Calculated properties

Task: estimate the r2SCAN+rVV10 result for C₁₆H₁₄N₄O₆ (C2/c, #15).
Answer: m*h,b 7.0 m_e and effective mass of holes in the c direction 29 m_e

Q: What does r2SCAN+rVV10 give for C₂₄H₂₂Br₆N₄O₂Pt (P1̄, #2)?
A: The effective hole mass along a direction 16 degrees from the crystallographic b axis is 13 m_e, the hole effective mass at 23° from the normal to the bc plane is 14 m_e and the hole effective mass along a direction 21° from [11̄1] is 41 m_e.

Q: What does r2SCAN+U+rVV10 give for vanadium oxydibromide (Immm, #71)?
A: The hole mass along the a-axis is 0.47 m_e, the m*h,b is 0.56 m_e and the effective mass of holes in the c direction is 2.9 m_e.

Q: What does r2SCAN+rVV10 give for Ag1 Br4 H2 Rb1 (I222, #23)?
A: The hole mass along the a-axis is 2.5 m_e, the m*h,b is 3.9 m_e and the effective mass of holes in the c direction is 4.7 m_e.

Task: estimate the r2SCAN+rVV10 result for C₈H₂Cu₂N₁₂O (C2/c, #15).
Answer: effective mass of holes in the c direction 1.3 m_e

Q: What does r2SCAN+rVV10 give for RbYMnSe3 (Cmcm)?
A: The m*h,b is 1.4 m_e, the effective mass of holes in the c direction is 4.7 m_e and the hole mass along the a-axis is 7.2 m_e.

Q: What does r2SCAN give for Ag2 Ge1 S3 (Cmc2₁, #36)?
A: The hole mass along the a-axis is 0.66 m_e, the effective mass of holes in the c direction is 1.5 m_e and the m*h,b is 2.4 m_e.

Task: estimate the r2SCAN+U+rVV10 result for Cs5FeO4 (P21/c).
Answer: hole effective mass along [101̄] 27 m_e and hole effective mass along a direction 26° from [101] 28 m_e

Task: estimate the r2SCAN+U result for ZnNiPdF6 (P-31c).
Answer: in-plane (ab) hole effective mass 3.5 m_e and effective mass of holes in the c direction 2.5 m_e

Task: estimate the r2SCAN+rVV10 result for C6H15Cl3N3P3 (P-1).
Answer: hole effective mass at 5° from the a axis 0.81 m_e and hole effective mass along a direction 5° from [011̄] 8.8 m_e

Task: estimate the r2SCAN result for KGeO(PO4) (Pna21).
Answer: effective mass of holes in the c direction 2.2 m_e and m*h,b 23 m_e

Task: estimate the r2SCAN result for BaSr2Si3O9 (P-1).
Answer: hole effective mass along [110] 1.2 m_e and hole effective mass along a direction 5° from [11̄0] 29 m_e